MnFe₇ (P2/m, monoclinic), +3% biaxial strain parallel to (001), zero out-of-plane strain
functional: MEAM (force field)
strain energy Es: 24.07 meV atom⁻¹
average in-plane normal stress (+ tensile, − compressive): 10.09 GPa

AgCu₅Sn₂ (Pm, monoclinic), +0.8% [001] uniaxial strain
functional: SevenNet-0 (machine-learned potential)
strain energy Es: 0.155 meV atom⁻¹
uniaxial stress (+ tensile, − compressive): 0.400 GPa

In₃Ga₂PAs₄ (Imm2, orthorhombic), shear strain of +6.75% between the [001] and [010] directions
functional: optB88-vdW
strain energy Es: 14.17 meV atom⁻¹
shear stress: 2.537 GPa

HfFeSe (F4̄3m, cubic), +2.4% [111] uniaxial strain
functional: DFT (PBE)
remark: doubtful: it includes the strain energy of another functional's geometry
strain energy Es: -1.455 meV atom⁻¹

ordered Sn₀.₅Ge₀.₅F₄ (C2/m, monoclinic), -1% [010] uniaxial strain
functional: DFT-LDA
strain energy Es: 1.136 meV atom⁻¹
uniaxial stress (+ tensile, − compressive): -3.210 GPa

AgZn₃ (P6̄m2, hexagonal), (0001) in-plane biaxial strain of +3.6%
functional: PET-OMAD-S (machine-learned potential)
strain energy Es: 15.91 meV atom⁻¹
average in-plane normal stress (+ tensile, − compressive): 4.581 GPa

ordered Mg₀.₅Hg₀.₅F₂ (Cmmm, orthorhombic), (100) in-plane biaxial strain of -1.6%
functional: DFT (PBE)
strain energy Es: 5.434 meV atom⁻¹
average in-plane normal stress (+ tensile, − compressive): -3.539 GPa

ZrTiInN (P6̄m2, hexagonal), -2.25% biaxial strain parallel to (0001), zero out-of-plane strain
functional: MACE-MPA-0 (machine-learned potential)
strain energy Es: 16.79 meV atom⁻¹
average in-plane normal stress (+ tensile, − compressive): -7.982 GPa

ZrTiS2Se2 (P3m1), -4.5% biaxial strain in the (0001) plane
functional: PBE+D3(BJ)-ATM
strain energy Es: 38.81 meV atom⁻¹
average in-plane normal stress (+ tensile, − compressive): -6.884 GPa

Ba₂LaCu₃O₇ (Pmmm, orthorhombic), +2% biaxial strain parallel to (001), zero out-of-plane strain
functional: DFT (PBEsol)
remark: doubtful
strain energy Es: 9.714 meV atom⁻¹
average in-plane normal stress (+ tensile, − compressive): 6.023 GPa

ordered WGe₀.₅Si₁.₅ (Cm, monoclinic), -3.6% biaxial strain parallel to (001), zero out-of-plane strain
functional: MACE-MPA-0 (machine-learned potential)
strain energy Es: 82.79 meV atom⁻¹
average in-plane normal stress (+ tensile, − compressive): -28.68 GPa

ordered Si₀.₅Ge₀.₅ (P6₃mc, hexagonal), shear strain of +1.5% between the [112̄0] and [11̄00] directions
functional: PET-OMat-S (machine-learned potential)
strain energy Es: 0.756 meV atom⁻¹
shear stress: 0.750 GPa